Simulation summary

formula, symmetry, system, theory, remark, result
reactant complex of the gas-phase abstraction Sb(N(CH3)2)3 + OH → Sb(CH3NCH2)(N(CH3)2)2 + H2O, -, spin-1/2 state, r²SCAN-D4//ωB97X-D3(BJ), not checked against measurements, enthalpy at 298 K relative to the separated reactants -167.2 kJ/mol
excess Ru atom in non-crystalline HfO2, -, "cell average, taking the minimum-energy configuration from each cell", r²SCAN+rVV10 on r²SCAN geometries, not checked against measurements; a learned potential made the glass, transition level above valence band (+2/0) 2.46 eV
α-quartz SiO2, "P3_221, no. 154", "C_O-Cu_i associate, charge +2, spin 1/2, about C1 symmetry, nucleus: Cu with 2 O at 1.86 to 1.89 Å and 1 C at 2.11 Å, part of the defect, 2.11 Å from the atom with the most spin", DD-PBE0 on HSE06 geometries, not checked against measurements; may be spin-contaminated, quadrupole coupling eQVzz/h of ⁶³Cu 88.7 MHz
Nb2N, "P-31m, no. 162", "Cd_N, lowest-energy inequivalent site", PBEsol on r²SCAN geometries, not checked against measurements, solution energy (against bulk Cd and N2) 9.71 eV
Mo substituting for W at the (211) twin boundary in C11b WSi2, -, one solute atom per 0.85 nm², PBEsol, not checked against measurements, Rice-Wang change in the work of separation per solute atom (negative if embrittling) (solute at its most stable site on either fracture surface) -0.12 eV
"zinc blende ZnO doped with In on 8.33% of cation sites, charge-compensated by cation vacancies on 4.17% of cation sites", -, "zero external stress, random alloy modelled by one Zn42In4O48 SQS", r²SCAN+rVV10, not checked against measurements, energy relative to the wurtzite phase 12.6 meV per formula unit
HfZrO4, "Pc, no. 7", "Al_Hf-W_Hf associate, polar orthorhombic phase, Hf and Zr in alternate (001) planes, charge -1, spin 1, about C1 symmetry, nucleus: Zr with 7 O at 2.02 to 2.34 Å, 3.41 Å from the atom with the most spin", r²SCAN on HSE06 geometries, not checked against measurements, quadrupole coupling eQVzz/h of ⁹¹Zr -28.9 MHz
zinc-blende GaSb, F-43m, "Cu on Ga's site, net spin 1 μB at charge -1 and 0 μB at charge -2", DD-r²SCAN, depends on the cell's size, transition level above valence band (-1/-2) 0.28 eV; transition level below conduction band (-1/-2) 0.43 eV